First-principles data

Task: estimate the r2SCAN result for Cu3InS4 (I-42m, tetragonal).
Answer: wavelength (dip in reflectance) 610 nm and reflectance (dip in reflectance) 2 %

Q: What does r2SCAN give for CdPtSbO6 (P-31c, trigonal)?
A: The formation energy is -1.08 eV per atom.

Q: What does r2SCAN+rVV10 shifted to the HSE06 gap give for CdI2-type GeI2 (P-3m1)?
A: The refractive index at 589 nm (across c) is 3.20 and the refractive index at 589 nm (along c) is 2.97.

Task: estimate the HSE06 result for NbNiSe2 (P2_1/c, monoclinic).
Answer: calculated band gap 0.00 eV

Task: estimate the r2SCAN result for VNi2Zn (P4/mmm).
Answer: shear modulus 87.7 GPa, Young's modulus 229 GPa, Poisson ratio 0.30, density 8.38 g/cm³, hydrostatic bulk modulus 195 GPa and universal anisotropy index 1.2

Task: estimate the r2SCAN+U result for Cu3V4O12 (Cm, monoclinic).
Answer: volume 9.9 Å³ per atom

Q: What does r2SCAN give for K4BaU3O12 (Im-3m, cubic)?
A: The field gradient Vzz (K) is 1.56 ×10²¹ V/m², the field gradient's asymmetry (K) is 0.00, the quadrupole coupling size (K) is 2.28 MHz, the highest NQR line (K) is 1.14 MHz, the field gradient Vzz (Ba) is 0.00 ×10²¹ V/m² and the field gradient Vzz (U) is 43.9 ×10²¹ V/m².

Task: estimate the r2SCAN result for Pd2CuAl (P4/mmm, tetragonal).
Answer: states at the Fermi level 0.18 per eV per atom

Q: What does r2SCAN+rVV10 shifted to the HSE06 gap give for RbCrGeSe3 (P2_1/m, monoclinic)?
A: The calculated onset above band gap is 0.29 eV, the onset of direct absorption at 10 per μm is 1.94 eV, the direct absorption at 589 nm is 9.5 per μm and the efficiency of an ideal solar cell 0.5 μm thick by direct absorption is 24.8 %.

Task: estimate the r2SCAN result for Ta12P7 (P-6, hexagonal).
Answer: states at the Fermi level 0.31 per eV per atom

Q: What does r2SCAN give for MgRhPd6 (P4/mmm, tetragonal)?
A: The electrons per atom (filled shells, Rh 4d) is 8.2, the band centre from the Fermi level (filled shells, Rh 4d) is -2.47 eV, the electrons per atom (filled shells, Pd 4d) is 9.3 and the band centre from the Fermi level (filled shells, Pd 4d) is -2.72 eV.

Q: What does r2SCAN+rVV10 shifted to the HSE06 gap give for TeS7Cl2 (Pnma, orthorhombic)?
A: The refractive index at long wavelengths is 2.36, the electronic permittivity is 5.59, the refractive index at 589 nm is 2.54, the birefringence at long wavelengths is 0.384, the birefringence at 589 nm is 0.483 and the Abbe number is 8.8.